Computed values

MACE-MPA-0 (machine-learned potential) predicts that tetragonal Ag1 Al1 Hf1 Pd1 [P-42m, no. 111] has a formation energy of -0.48 eV per atom. r²SCAN predicts that CdBe4S3Te2 [Imm2] has a formation energy of -0.74 eV per atom. r²SCAN predicts that cubic Mn1 S4 Zr2 [Fd-3m, no. 227] (FM ordering) (remark: doubtful: it includes the strain energy of another functional's geometry) has a formation energy of -1.61 eV per atom. SCAN+rVV10 predicts that tetragonal Ba1 F1 Ga1 Si1 [P4/nmm, no. 129] has a formation energy of -1.76 eV per atom. PBEsol gives tetragonal Ca2 Li1 O6 Ru1 [I4/m, no. 87] a formation energy of -1.95 eV per atom. r²SCAN predicts that rhombohedral Ag3 F7 Hf1 [R3m, no. 160] has a formation energy of -2.54 eV per atom. LAK gives tetragonal Al1 Se4 Sr1 Tl1 [P4/nbm, no. 125] (remark: doubtful: it includes the strain energy of another functional's geometry) a formation energy of -1.08 eV per atom. optPBE-vdW predicts that rhombohedral Se3 Sr4 [R-3m, no. 166] has a formation energy of -1.82 eV per atom. PET-OMat-S (machine-learned potential) predicts that orthorhombic Au1 Ni1 Sn8 [C222, no. 21] has a formation energy of -0.10 eV per atom. vdW-DF3-opt2 predicts that trigonal As1 S2 [P-3m1, no. 164] has a formation energy of -0.10 eV per atom. PBEsol predicts that orthorhombic Ag1 Fe1 Ni3 [Cmcm, no. 63] has a formation energy of 0.16 eV per atom. PBEsol gives rhombohedral ordered Na0.5Li0.5CaI3 [R3, no. 146] a formation energy of -1.63 eV per atom. rVV10 predicts that orthorhombic Al3 As2 P1 [Immm, no. 71] has a formation energy of -0.20 eV per atom. PET-OMAD-S (machine-learned potential) predicts that rhombohedral C3 Ti2 V2 [R3m, no. 160] has a formation energy of -0.68 eV per atom. r²SCAN+rVV10 gives rhombohedral C1 Cr2 In1 [R3m, no. 160] a formation energy of 0.12 eV per atom. RPA@r²SCAN gives WC-type ZrTe a formation energy of -1.06 eV per atom.